Computed values

[r2SCAN + Boltzmann transport with a constant relaxation time] calcium indium nitride Ca4In2N (I4_1/amd), r2SCAN-relaxed structure (remark: this method missed its lab check on Hall coefficients for a constant mean free path; so anisotropic that a polycrystal's value can lie far from the mean): ordinary low-field Hall coefficient R_H for B ∥ a at 295 K (negative for electrons) = 13.1 ×10⁻¹⁰ m³/C, R_H (ordinary, B → 0, B ∥ c, T = 295 K, negative if electron-like) = 3.42 ×10⁻¹⁰ m³/C, orientation-averaged normal Hall coefficient at 295 K (low field, negative for n-type conduction) = 9.84 ×10⁻¹⁰ m³/C
[HSE06 + Boltzmann transport with a constant mean free path] LuPd2Sn (Fm-3m), r2SCAN structure (remark: the same calculation in r2SCAN missed its lab check): weak-field ordinary Hall coefficient at 295 K = 3.35 ×10⁻¹⁰ m³/C
[LAK + Boltzmann transport with a constant relaxation time] rock-salt ScSe (Fm-3m), r2SCAN structure (remark: the same calculation in r2SCAN missed its lab check on Hall coefficients for a constant mean free path; the lattice has imaginary phonons at 295 K in one or more functionals): weak-field ordinary Hall coefficient at 295 K = -2.00 ×10⁻¹⁰ m³/C
[LAK + Boltzmann transport with a constant relaxation time] tungsten osmium boride W2OsB2 (Pnnm), r2SCAN-relaxed structure, c < a < b (remark: the same calculation in r2SCAN missed its lab check on Hall coefficients for a constant mean free path; the mean Hall coefficient's sign depends on the scattering that is assumed): ordinary low-field Hall coefficient R_H for B ∥ a at 295 K (negative for electrons) = -1.06 ×10⁻¹⁰ m³/C, weak-field ordinary Hall coefficient at 295 K with the magnetic field along the b axis = -1.49 ×10⁻¹⁰ m³/C, R_H (ordinary, B → 0, B ∥ c, T = 295 K, negative if electron-like) = -0.840 ×10⁻¹⁰ m³/C, orientation-averaged normal Hall coefficient at 295 K (low field, negative for n-type conduction) = -1.13 ×10⁻¹⁰ m³/C
[PBEsol + Boltzmann transport with a constant mean free path] LaOs4Sb12 (Im-3), r2SCAN structure (remark: the same calculation in r2SCAN missed its lab check): weak-field ordinary Hall coefficient at 295 K = 19.4 ×10⁻¹⁰ m³/C
[r2SCAN + SOC + Boltzmann transport with a constant mean free path] intermetallic YCu4Al8 (I4/mmm), r2SCAN-relaxed structure (remark: the same calculation in r2SCAN missed its lab check; a component's sign depends on the scattering that is assumed): ordinary low-field Hall coefficient R_H for B ∥ a at 295 K (negative for electrons) = 1.50 ×10⁻¹⁰ m³/C, R_H (ordinary, B → 0, B ∥ c, T = 295 K, negative if electron-like) = -2.25 ×10⁻¹⁰ m³/C, orientation-averaged normal Hall coefficient at 295 K (low field, negative for n-type conduction) = 0.246 ×10⁻¹⁰ m³/C
[r2SCAN + Boltzmann transport with a constant mean free path] strontium nickel germanide SrNi3Ge2 (P6_3/mmc), r2SCAN-relaxed structure (remark: this method missed its lab check; so anisotropic that a polycrystal's value can lie far from the mean): ordinary low-field Hall coefficient R_H for B ∥ a at 295 K (negative for electrons) = 5.88 ×10⁻¹⁰ m³/C, R_H (ordinary, B → 0, B ∥ c, T = 295 K, negative if electron-like) = 0.318 ×10⁻¹⁰ m³/C, orientation-averaged normal Hall coefficient at 295 K (low field, negative for n-type conduction) = 4.02 ×10⁻¹⁰ m³/C
[HSE06 + Boltzmann transport with a constant relaxation time] zirconium palladium phosphide Zr5Pd9P7 (Amm2), r²SCAN geometry, a < c < b setting (remark: the same calculation in r2SCAN missed its lab check on Hall coefficients for a constant mean free path; a component's sign depends on the scattering that is assumed): ordinary low-field Hall coefficient R_H for B ∥ a at 295 K (negative for electrons) = -10.2 ×10⁻¹⁰ m³/C, weak-field ordinary Hall coefficient at 295 K with the magnetic field along the b axis = -1.85 ×10⁻¹⁰ m³/C, R_H (ordinary, B → 0, B ∥ c, T = 295 K, negative if electron-like) = 38.1 ×10⁻¹⁰ m³/C, orientation-averaged normal Hall coefficient at 295 K (low field, negative for n-type conduction) = 8.66 ×10⁻¹⁰ m³/C